Crystal & Symmetry & Theory & Bulk modulus B [GPa] \\
\hline
AuGeSb & F-43m & optB88-vdW & 69 \\
PtNi2Si4 & R-3m & MACE-MPA-0 (machine-learned potential) & 168 \\
BaAg2ZnSn & Imm2 & PET-MAD-S 1.6 (machine-learned potential) & 46 \\
Ti$_{4}$MnSe$_{8}$ & C2/m & PET-OMat-S (machine-learned potential) & 38 \\